Within DFT-r2SCAN, SrAu2Ga5 intermetallic (Immm, No. 71) is found to have a ρλ product along the least favorable axis of 19.9 ×10⁻¹⁶ Ω m².

Within r²SCAN+rVV10, Cs2MnPo2S6 (P63/mcm, No. 193) is found to have a Mn-site μ_spin magnitude (incl. SOC) of 4.39 μ_B and a net μ_spin (SOC) of 4.97 μB per formula unit.

Within DFT-r2SCAN, NiPtCuIn intermetallic (F-43m, No. 216) is found to have a calculated electronic band gap of 0.00 eV.

CaCo2Si2 (I4/mmm) was studied in DFT-r2SCAN, where its ρλ product along the least favorable axis equals 18.8 ×10⁻¹⁶ Ω m².

Within DFT-r2SCAN, Ti8In2C3N3 (P-3m1) is found to have a reflectance at a wavelength of 450 nm of 48 %, a reflectance at a wavelength of 550 nm of 52 %, a reflectance at a wavelength of 633 nm of 57 % and a reflectance at a wavelength of 650 nm of 57 %.

Within DFT-r2SCAN, Y6Zn5Sn intermetallic (Cmmm, No. 65) is found to have an electric field gradient (EFG) Vzz at tin nuclei of -2.23 ×10²¹ V/m² and an EFG asymmetry parameter η at the Sn site of 0.55.

Mg2(BO3)F (Pnma) was studied in GW (G0W0@r²SCAN), where its calculated Eg^dir equals 8.42 eV, its Z(VBM) equals 0.81 and its CBM quasiparticle weight Z equals 0.88.

Ho3Os intermetallic (Pnma, No. 62) was studied in DFT-r2SCAN, where its shear modulus G equals 32.8 GPa, its Young modulus equals 85.2 GPa, its Poisson's ratio equals 0.30, its mass density equals 11 g cm⁻³, its hydrostatic bulk modulus equals 70.9 GPa and its universal anisotropic index equals 0.26.

Within r²SCAN+U, TiGeF6 (Fm-3m) is found to have an average partial charge on titanium by Bader partitioning of 2.59 e, an average partial charge on germanium by Bader partitioning of 1.67 e and an average partial charge on fluorine by Bader partitioning of -0.71 e.

Within DFT-r2SCAN, Y3Pd2Zn3 intermetallic (P-62m, No. 189) is found to have a bulk modulus B0 of 77 GPa.

Within DFT-HSE06, Ge4MnO12Y2 (Cmme, No. 67) is found to have a calculated electronic band gap of 3.37 eV.

Within r²SCAN+rVV10, Ba3BiN2 (Cmcm) is found to have a splitting between the top valence band and the next same-spin band of 0.22 eV.

the rubidium cerium tin bromide RbCeSn2Br8 (P-1, No. 2) was studied in r²SCAN+U, where its mean energy of the filled tin 5s states measured from the valence band edge equals -5.07 eV, its n(Sn 5p) per atom summed over filled states equals 1.4, its n(Br 4p) per atom summed over filled states equals 5.4 and its mean energy of the filled bromine 4p states measured from the valence band edge equals -2.12 eV.

the strontium zinc nitride SrZn2N2 (P-3m1, No. 164) was studied in DFT-r2SCAN, where its mean Sr Bader volume equals 16.0 Å³, its mean Zn Bader volume equals 11.2 Å³ and its mean N Bader volume equals 14.3 Å³.

Within DFT-r2SCAN, AgO5PZr (C2/c, No. 15) is found to have a Pugh ratio (K/G) of 2.91, a vl of 5.35 km s⁻¹, a shear wave velocity of 2.59 km s⁻¹, a mean acoustic wave velocity of 2.92 km s⁻¹, a θD of 366 K and a κL,min of 1.0 W/m·K.

Within r²SCAN+rVV10, the barium bismuth selenide Ba4Bi6Se13 (P21/m, No. 11) is found to have a calculated direct band gap with SOC of 0.35 eV.

the barium rhodium antimonide Ba2Rh5Sb4 (Fmmm, No. 69) was studied in DFT-r2SCAN, where its ħω_p equals 2.91 eV, its r.m.s. Fermi speed equals 3.63 ×10⁵ m/s, its ρ0λ product equals 23.2 ×10⁻¹⁶ Ω m², its minimum plasma frequency equals 2.12 eV, its largest principal plasma frequency equals 3.97 eV and its ρλ product along the best axis equals 13.4 ×10⁻¹⁶ Ω m².

La3AuZn2 (P4/mmm) was studied in DFT-r2SCAN, where its imaginary part of the dielectric constant due to interband transitions at 0.5 eV equals 57, its imaginary part of the dielectric constant due to interband transitions at 0.75 eV equals 45, its imaginary part of the dielectric constant due to interband transitions at 1 eV equals 32, its imaginary part of the dielectric constant due to interband transitions at 1.25 eV equals 31, its imaginary part of the dielectric constant due to interband transitions at 1.5 eV equals 25 and its imaginary part of the dielectric constant due to interband transitions at 2 eV equals 19.

Ti4InSn intermetallic (C2/m, No. 12) was studied in DFT-r2SCAN, where its CIE 1976 lightness equals 78, its CIELAB red-green coordinate a* equals -1, its yellowness (b*) equals 2 and its colour coordinate C* (CIELAB) equals 2.

AuSO4 (C2/c) was studied in DFT-r2SCAN, where its electron band mass equals 17.00 m_e.

Within DFT-r2SCAN, Sr3Zn7Ga4 (C2/m) is found to have a n(Zn 3d) per atom summed over filled states of 10, a mean energy of the filled zinc 3d states measured from the Fermi level of -7.42 eV, a n(Ga 4s) per atom summed over filled states of 1.6, a mean energy of the filled gallium 4s states measured from the Fermi level of -6.16 eV, a n(Ga 4p) per atom summed over filled states of 3.3 and a mean energy of the filled gallium 4p states measured from the Fermi level of -2.22 eV.

Within r²SCAN+SOC, Sr6Te3SeS2 (C2/m) is found to have a SOC-induced valence-band spin splitting of 0.00 meV, a valence-band spin-splitting coefficient α of 0.00 eV Å, a spin splitting ΔCB of 0.00 meV and a CB spin-splitting coefficient α of 0.00 eV Å.

Within r²SCAN+rVV10, the rubidium copper protactinium telluride Rb2Cu2PaTe4 (C2/m, No. 12) is found to have a shortest Cu–Te bond length of 2.63 Å, a shortest Pa–Te bond length of 3.07 Å and a shortest Rb–Te bond length of 3.58 Å.

Within DFT-r2SCAN, BaCu2Al9 intermetallic (I41/amd, No. 141) is found to have an absorption cross section per unit volume of a small sphere in water from 400 to 700 nm of 9.2 μm²/μm³ and an absorption cross section per unit volume of a small sphere in water from 700 to 1350 nm of 2.0 μm²/μm³.